At the r2SCAN+rVV10 level, Al<sub>3</sub>Ga<sub>4</sub>N<sub>4</sub>P<sub>3</sub> (space group Imm2) shows a volume of 14.5 Å³/atom.